We ran DFT-r2SCAN on the nearest metal to an H on metal at an O vacancy holding two H (charge 0) in amorphous phase of In-Ga-Zn-O with 2:1:1 cation stoichiometry (remark: such values missed their lab check, which had only other elements; a learned potential made the glass; some sites include a lasting rearrangement of the glass) and found that its mean abs(C_Q) of ¹¹⁵In over 5 sites where the atom is In is 239 MHz, its smallest absolute ¹¹⁵In quadrupole coupling constant C_Q among 5 sites where the atom is In is 114 MHz, its ¹¹⁵In C_Q magnitude (max. of 5 In sites) is 334 MHz and its ¹¹⁵In C_Q magnitude std. dev. (1σ, 5 In sites) is 90 MHz.
We ran HSE06 on r2SCAN geometries on the nearest metal to an H on metal at interstitial H (charge -1) in amorphous In-Ga-Zn oxide (In:Ga:Zn = 2:2:1) (remark: such values missed their lab check, which had only other elements; a learned potential made the glass; some sites aren't minima in HSE06; some sites include a lasting rearrangement of the glass; most sites probably have a lower form) and found that its mean abs(C_Q) of ¹¹⁵In over 15 sites where the atom is In is 243 MHz, its smallest absolute ¹¹⁵In quadrupole coupling constant C_Q among 15 sites where the atom is In is 70 MHz, its ¹¹⁵In C_Q magnitude (max. of 15 In sites) is 571 MHz, its ¹¹⁵In C_Q magnitude std. dev. (1σ, 15 In sites) is 139 MHz, its size of the quadrupole coupling C_Q of ¹¹⁵In (mean over the 5 sites where it's bonded to 4 O and 1 H) is 267 MHz and its size of the quadrupole coupling C_Q of ¹¹⁵In (mean over the 8 sites where it's bonded to 5 O and 1 H) is 205 MHz.
We ran HSE06 on r2SCAN geometries on a metal with a share of the trapped electrons at an O vacancy holding one H (charge -1; with two electrons trapped on metals) in amorphous phase of In-Ga-Zn-O with 5:1:6 cation stoichiometry (remark: such values missed their lab check, which had only other elements; a learned potential made the glass; most sites may ionize in a larger cell; some sites aren't minima in HSE06; some sites include a lasting rearrangement of the glass; most sites are probably less stable than at charge +1) and found that its mean magnitude of the ¹¹⁵In quadrupolar coupling constant C_Q over the 5 sites coordinated by 4 O is 213 MHz.
We ran DFT-r2SCAN on a metal with a share of the trapped electrons at interstitial H (charge -1; with two electrons trapped on metals) in amorphous In-Zn oxide (In:Zn = 2:1) (remark: such values missed their lab check, which had only other elements; a learned potential made the glass; most sites may ionize in a larger cell; some sites aren't minima in HSE06; most sites include a lasting rearrangement of the glass; most sites are probably less stable than at charge +1) and found that its mean abs(C_Q) of ¹¹⁵In over 13 sites where the atom is In is 222 MHz, its smallest absolute ¹¹⁵In quadrupole coupling constant C_Q among 13 sites where the atom is In is 81 MHz, its ¹¹⁵In C_Q magnitude (max. of 13 In sites) is 431 MHz, its ¹¹⁵In C_Q magnitude std. dev. (1σ, 13 In sites) is 103 MHz, its mean magnitude of the ¹¹⁵In quadrupolar coupling constant C_Q over the 3 sites coordinated by 3 O is 243 MHz and its mean magnitude of the ¹¹⁵In quadrupolar coupling constant C_Q over the 6 sites coordinated by 4 O is 271 MHz.
We ran LAK on r2SCAN geometries on a metal with a share of the trapped electrons at an O vacancy holding one H (charge -1; with two electrons trapped on metals) in InGaZnO4 quenched into the amorphous state at 3 K ps⁻¹ (remark: such values missed their lab check, which had only other elements; a learned potential made the glass; some sites may ionize in a larger cell; some sites include a lasting rearrangement of the glass; most sites are probably less stable than at charge +1) and found that its mean magnitude of the ¹¹⁵In quadrupolar coupling constant C_Q over the 4 sites coordinated by 5 O is 195 MHz.
When the nearest metal to an H on metal at interstitial H (charge -1) in amorphous In-Ga-Zn oxide (In:Ga:Zn = 2:1:2) is calculated with HSE06 on r2SCAN geometries (remark: such values missed their lab check, which had only other elements; a learned potential made the glass; some sites aren't minima in HSE06; some sites include a lasting rearrangement of the glass; most sites probably have a lower form), the mean abs(C_Q) of ¹¹⁵In over 4 sites where the atom is In is 208 MHz, the smallest absolute ¹¹⁵In quadrupole coupling constant C_Q among 4 sites where the atom is In is 124 MHz, the ¹¹⁵In C_Q magnitude (max. of 4 In sites) is 350 MHz and the ¹¹⁵In C_Q magnitude std. dev. (1σ, 4 In sites) is 99 MHz.
We ran LAK on r2SCAN geometries on a metal with a share of the trapped electrons at interstitial H (charge -1; with two electrons trapped on metals) in amorphous phase of In-Ga-Zn-O with 3:2:1 cation stoichiometry (remark: such values missed their lab check, which had only other elements; a learned potential made the glass; some sites may ionize in a larger cell; most sites include a lasting rearrangement of the glass; most sites are probably less stable than at charge +1) and found that its mean abs(C_Q) of ¹¹⁵In over 15 sites where the atom is In is 262 MHz, its smallest absolute ¹¹⁵In quadrupole coupling constant C_Q among 15 sites where the atom is In is 172 MHz, its ¹¹⁵In C_Q magnitude (max. of 15 In sites) is 383 MHz, its ¹¹⁵In C_Q magnitude std. dev. (1σ, 15 In sites) is 62 MHz, its mean magnitude of the ¹¹⁵In quadrupolar coupling constant C_Q over the 8 sites coordinated by 4 O is 281 MHz and its mean magnitude of the ¹¹⁵In quadrupolar coupling constant C_Q over the 4 sites coordinated by 5 O is 234 MHz.
When the metal atom (of those within 4 Å) whose 1s level changes most at interstitial H (charge +1) in amorphous In-Zn oxide (In:Zn = 1:1) is calculated with DFT-r2SCAN (remark: such values missed their lab check, which had only other elements; a learned potential made the glass; most sites include a lasting rearrangement of the glass), the mean abs(C_Q) of ¹¹⁵In over 8 sites where the atom is In is 172 MHz, the smallest absolute ¹¹⁵In quadrupole coupling constant C_Q among 8 sites where the atom is In is 55 MHz, the ¹¹⁵In C_Q magnitude (max. of 8 In sites) is 323 MHz, the ¹¹⁵In C_Q magnitude std. dev. (1σ, 8 In sites) is 88 MHz, the mean magnitude of the ¹¹⁵In quadrupolar coupling constant C_Q over the 4 sites coordinated by 5 O is 238 MHz and the mean magnitude of the ¹¹⁵In quadrupolar coupling constant C_Q over the 4 sites coordinated by 6 O is 105 MHz.
We ran HSE06 on r2SCAN geometries on a metal with a share of the trapped electrons at an O vacancy holding one H (charge -1; with two electrons trapped on metals) in amorphous phase of In-Ga-Zn-O with 1:2:1 cation stoichiometry (remark: such values missed their lab check, which had only other elements; a learned potential made the glass; some sites may ionize in a larger cell; some sites aren't minima in HSE06; some sites include a lasting rearrangement of the glass; most sites are probably less stable than at charge +1) and found that its mean abs(C_Q) of ¹¹⁵In over 11 sites where the atom is In is 327 MHz, its smallest absolute ¹¹⁵In quadrupole coupling constant C_Q among 11 sites where the atom is In is 111 MHz, its ¹¹⁵In C_Q magnitude (max. of 11 In sites) is 406 MHz and its ¹¹⁵In C_Q magnitude std. dev. (1σ, 11 In sites) is 87 MHz.
We ran LAK on r2SCAN geometries on the metal atom (of those within 4 Å) whose 1s level changes most at interstitial H (charge +1) in amorphous phase of In-Ga-Zn-O with 1:1:4 cation stoichiometry (remark: such values missed their lab check, which had only other elements; a learned potential made the glass; most sites include a lasting rearrangement of the glass) and found that its mean abs(C_Q) of ¹¹⁵In over 4 sites where the atom is In is 271 MHz, its smallest absolute ¹¹⁵In quadrupole coupling constant C_Q among 4 sites where the atom is In is 216 MHz, its ¹¹⁵In C_Q magnitude (max. of 4 In sites) is 358 MHz and its ¹¹⁵In C_Q magnitude std. dev. (1σ, 4 In sites) is 64 MHz.
We ran HSE06 on r2SCAN geometries on a metal with a share of the trapped electrons at interstitial H (charge -1; with two electrons trapped on metals) in amorphous In-Ga-Zn oxide (In:Ga:Zn = 5:1:3) (remark: such values missed their lab check, which had only other elements; a learned potential made the glass; most sites may ionize in a larger cell; some sites aren't minima in HSE06; most sites include a lasting rearrangement of the glass; most sites are probably less stable than at charge +1) and found that its mean abs(C_Q) of ¹¹⁵In over 21 sites where the atom is In is 256 MHz, its smallest absolute ¹¹⁵In quadrupole coupling constant C_Q among 21 sites where the atom is In is 132 MHz, its ¹¹⁵In C_Q magnitude (max. of 21 In sites) is 453 MHz, its ¹¹⁵In C_Q magnitude std. dev. (1σ, 21 In sites) is 78 MHz, its mean magnitude of the ¹¹⁵In quadrupolar coupling constant C_Q over the 4 sites coordinated by 3 O is 341 MHz and its mean magnitude of the ¹¹⁵In quadrupolar coupling constant C_Q over the 12 sites coordinated by 4 O is 242 MHz.
We ran LAK on r2SCAN geometries on a metal with a share of the trapped electrons at an O vacancy (charge 0) in glassy In2O3 (remark: such values missed their lab check, which had only other elements; a learned potential made the glass; most sites may ionize in a larger cell; some sites aren't minima in HSE06; some sites include a lasting rearrangement of the glass) and found that its mean magnitude of the ¹¹⁵In quadrupolar coupling constant C_Q over the 6 sites coordinated by 5 O is 196 MHz.
When a metal with a share of the trapped electrons at interstitial H (charge -1; with two electrons trapped on metals) in amorphous In-Ga-Zn oxide (In:Ga:Zn = 3:1:2) is calculated with HSE06 on r2SCAN geometries (remark: such values missed their lab check, which had only other elements; a learned potential made the glass; most sites may ionize in a larger cell; some sites aren't minima in HSE06; some sites include a lasting rearrangement of the glass; most sites are probably less stable than at charge +1), the mean magnitude of the ¹¹⁵In quadrupolar coupling constant C_Q over the 6 sites coordinated by 5 O is 172 MHz.
We ran DFT-r2SCAN on a metal with a share of the trapped electrons at an O vacancy holding one H (charge -1; with two electrons trapped on metals) in amorphous In-Ga oxide (In:Ga = 3:1) (remark: such values missed their lab check, which had only other elements; a learned potential made the glass; most sites may ionize in a larger cell; some sites include a lasting rearrangement of the glass; most sites are probably less stable than at charge +1) and found that its mean abs(C_Q) of ¹¹⁵In over 11 sites where the atom is In is 299 MHz, its smallest absolute ¹¹⁵In quadrupole coupling constant C_Q among 11 sites where the atom is In is 154 MHz, its ¹¹⁵In C_Q magnitude (max. of 11 In sites) is 502 MHz and its ¹¹⁵In C_Q magnitude std. dev. (1σ, 11 In sites) is 108 MHz.
We ran LAK on r2SCAN geometries on a metal with a share of the trapped electrons at an O vacancy (charge 0) in amorphous phase of In-Ga-Zn-O with 1:3:2 cation stoichiometry (remark: such values missed their lab check, which had only other elements; a learned potential made the glass) and found that its mean abs(C_Q) of ¹¹⁵In over 7 sites where the atom is In is 286 MHz, its smallest absolute ¹¹⁵In quadrupole coupling constant C_Q among 7 sites where the atom is In is 172 MHz, its ¹¹⁵In C_Q magnitude (max. of 7 In sites) is 389 MHz and its ¹¹⁵In C_Q magnitude std. dev. (1σ, 7 In sites) is 76 MHz.
We ran HSE06 on r2SCAN geometries on a metal with a share of the trapped electrons at interstitial H (charge -1; with two electrons trapped on metals) in amorphous In-Ga oxide (In:Ga = 1:1) (remark: such values missed their lab check, which had only other elements; a learned potential made the glass; some sites may ionize in a larger cell; some sites aren't minima in HSE06; most sites include a lasting rearrangement of the glass; most sites are probably less stable than at charge +1) and found that its mean magnitude of the ¹¹⁵In quadrupolar coupling constant C_Q over the 8 sites coordinated by 5 O is 272 MHz.
We ran DFT-r2SCAN on the metal atom (of those within 4 Å) whose 1s level changes most at an O vacancy (charge +2) in amorphous phase of In-Ga-Zn-O with 4:1:1 cation stoichiometry (remark: such values missed their lab check, which had only other elements; a learned potential made the glass; most sites include a lasting rearrangement of the glass) and found that its mean abs(C_Q) of ¹¹⁵In over 13 sites where the atom is In is 231 MHz, its smallest absolute ¹¹⁵In quadrupole coupling constant C_Q among 13 sites where the atom is In is 93 MHz, its ¹¹⁵In C_Q magnitude (max. of 13 In sites) is 386 MHz and its ¹¹⁵In C_Q magnitude std. dev. (1σ, 13 In sites) is 85 MHz.
We ran HSE06 on r2SCAN geometries on the metal atom (of those within 4 Å) whose 1s level changes most at an O vacancy (charge +2) in amorphous In-Ga-Zn oxide (In:Ga:Zn = 3:1:1) (remark: such values missed their lab check, which had only other elements; a learned potential made the glass; some sites aren't minima in HSE06; some sites include a lasting rearrangement of the glass) and found that its mean abs(C_Q) of ¹¹⁵In over 10 sites where the atom is In is 318 MHz, its smallest absolute ¹¹⁵In quadrupole coupling constant C_Q among 10 sites where the atom is In is 124 MHz, its ¹¹⁵In C_Q magnitude (max. of 10 In sites) is 677 MHz, its ¹¹⁵In C_Q magnitude std. dev. (1σ, 10 In sites) is 153 MHz, its mean magnitude of the ¹¹⁵In quadrupolar coupling constant C_Q over the 3 sites coordinated by 4 O is 433 MHz and its mean magnitude of the ¹¹⁵In quadrupolar coupling constant C_Q over the 7 sites coordinated by 5 O is 269 MHz.
When a metal with a share of the trapped electrons at interstitial H (charge -1; with two electrons trapped on metals) in amorphous phase of In-Ga-Zn-O with 4:2:3 cation stoichiometry is calculated with DFT-r2SCAN (remark: such values missed their lab check, which had only other elements; a learned potential made the glass; most sites may ionize in a larger cell; some sites include a lasting rearrangement of the glass; most sites are probably less stable than at charge +1), the mean magnitude of the ¹¹⁵In quadrupolar coupling constant C_Q over the 5 sites coordinated by 5 O is 135 MHz.
When a metal with a share of the trapped electrons at an O vacancy holding one H (charge -1; with two electrons trapped on metals) in amorphous ternary oxide containing indium and gallium in a mole ratio of 1 to 2 is calculated with HSE06 on r2SCAN geometries (remark: such values missed their lab check, which had only other elements; a learned potential made the glass; some sites may ionize in a larger cell; most sites are probably less stable than at charge +1), the mean abs(C_Q) of ¹¹⁵In over 8 sites where the atom is In is 312 MHz, the smallest absolute ¹¹⁵In quadrupole coupling constant C_Q among 8 sites where the atom is In is 190 MHz, the ¹¹⁵In C_Q magnitude (max. of 8 In sites) is 517 MHz and the ¹¹⁵In C_Q magnitude std. dev. (1σ, 8 In sites) is 107 MHz.
When a metal with a share of the trapped electrons at interstitial H (charge -1; with two electrons trapped on metals) in amorphous In-Ga-Zn oxide (In:Ga:Zn = 2:1:3) is calculated with HSE06 on r2SCAN geometries (remark: such values missed their lab check, which had only other elements; a learned potential made the glass; some sites may ionize in a larger cell; most sites include a lasting rearrangement of the glass; most sites are probably less stable than at charge +1), the mean abs(C_Q) of ¹¹⁵In over 6 sites where the atom is In is 297 MHz, the smallest absolute ¹¹⁵In quadrupole coupling constant C_Q among 6 sites where the atom is In is 172 MHz, the ¹¹⁵In C_Q magnitude (max. of 6 In sites) is 401 MHz and the ¹¹⁵In C_Q magnitude std. dev. (1σ, 6 In sites) is 84 MHz.
When a metal with a share of the trapped electrons at interstitial H (charge -1; with two electrons trapped on metals) in amorphous In-Ga oxide (In:Ga = 1:5) is calculated with HSE06 on r2SCAN geometries (remark: such values missed their lab check, which had only other elements; a learned potential made the glass; some sites include a lasting rearrangement of the glass; most sites are probably less stable than at charge +1), the mean abs(C_Q) of ¹¹⁵In over 8 sites where the atom is In is 355 MHz, the smallest absolute ¹¹⁵In quadrupole coupling constant C_Q among 8 sites where the atom is In is 237 MHz, the ¹¹⁵In C_Q magnitude (max. of 8 In sites) is 424 MHz and the ¹¹⁵In C_Q magnitude std. dev. (1σ, 8 In sites) is 61 MHz.
We ran LAK on r2SCAN geometries on the nearest metal to an H on metal at an O vacancy holding one H (charge -1; with two electrons trapped on metals) in amorphous phase of In-Ga-Zn-O with 10:1:1 cation stoichiometry (remark: such values missed their lab check, which had only other elements; a learned potential made the glass; most sites may ionize in a larger cell; some sites include a lasting rearrangement of the glass; most sites are probably less stable than at charge +1) and found that its mean abs(C_Q) of ¹¹⁵In over 7 sites where the atom is In is 207 MHz, its smallest absolute ¹¹⁵In quadrupole coupling constant C_Q among 7 sites where the atom is In is 116 MHz, its ¹¹⁵In C_Q magnitude (max. of 7 In sites) is 297 MHz and its ¹¹⁵In C_Q magnitude std. dev. (1σ, 7 In sites) is 71 MHz.
We ran LAK on r2SCAN geometries on a metal with a share of the trapped electrons at interstitial H (charge -1; with two electrons trapped on metals) in amorphous phase of In-Ga-Zn-O with 1:4:1 cation stoichiometry (remark: such values missed their lab check, which had only other elements; a learned potential made the glass; some sites may ionize in a larger cell; most sites include a lasting rearrangement of the glass; most sites are probably less stable than at charge +1) and found that its mean abs(C_Q) of ¹¹⁵In over 9 sites where the atom is In is 338 MHz, its smallest absolute ¹¹⁵In quadrupole coupling constant C_Q among 9 sites where the atom is In is 175 MHz, its ¹¹⁵In C_Q magnitude (max. of 9 In sites) is 505 MHz and its ¹¹⁵In C_Q magnitude std. dev. (1σ, 9 In sites) is 98 MHz.